DFT results

Formula & Symmetry & Method & Total magnetic moment per atom [μB/atom] \\
\hline
Y₂Ba₃O₆ & I4/mmm & r²SCAN+rVV10 & 0.00 \\
Lu₃As₂Se & P-3m1 & r²SCAN+rVV10 & 0.00 \\
SnHgRb₂Se₄ & I-42m & r²SCAN+rVV10 & 0.00 \\
Sc₂CO & R-3m & r²SCAN+rVV10 & 0.00 \\